{"compound": "baddeleyite-type hafnium oxide", "system": "Br dopant on an O site (Br_O), on the O site with 3 Hf neighbours at a mean 2.08 Å, net spin 0 μB at charge +5 and 1 μB at charge +4", "method": "r2SCAN meta-GGA", "remark": "it has rearranged away from the named sites; one charge is never the lowest (negative U); an unsure charge correction; one charge would lose its carrier to a band; the host also self-traps holes; such barriers missed their lab check, and real ones can be far lower", "classical hole trapping barrier from configuration-coordinate potential energy curves, defect charge +4 before capture [eV]": 0.82}
{"compound": "β-silicon nitride", "space_group": "P6₃/m", "system": "N self-interstitial (Nᵢ), net spin 1 μB at charge -2 and 0 μB at charge -3, in a metastable form at charge -3", "method": "HSE06 hybrid DFT", "remark": "one charge is never the lowest (negative U); such barriers missed their lab check, and real ones can be far lower", "classical electron capture barrier at charge -2 from the configuration coordinate diagram [eV]": 0.02, "Marcus electron-capture barrier, q = -2 [eV]": 0.04, "nonradiative hole capture barrier in the Marcus approximation, charge state -3 before capture [eV]": 1.32}